According to r²SCAN+rVV10//rev-vdW-DF2, the surface reaction Ir(CH2CHCH2)* + H* = Ir* + CH3CHCH2* on the (211) facet of Ir (remark: this method puts whole depositions too far uphill) has a reaction energy at infinite separation of the adsorbed species of 0.72 eV.